## AgRu (Pmmn)
PBE results
remark: doubtful: it includes the strain energy of another functional's geometry
energy relative to the P-6m2 order: -98.56 meV/atom